Computed values

r²SCAN gives Li3CrPu2S6 (C2/m) an effective electron mass in the b direction of 2.0 m0 and a conduction-band effective mass along a of 2.6 m0.
r²SCAN+rVV10 gives SrLa2Br8 (C2/m) a me* at 4° from the ab-plane normal of 28 m0.
r²SCAN predicts that Cs2MgF4 (I4/mmm) has an in-plane electron effective mass m*ab of 0.49 m0 and an electron effective mass along c of 0.47 m0.
r²SCAN predicts that NaFeNbSe3 (P21/m) has an effective electron mass in the b direction of 0.25 m0, a me* at 2° from the (100) plane normal of 3.9 m0 and a me* (2° from [001]) of 14 m0.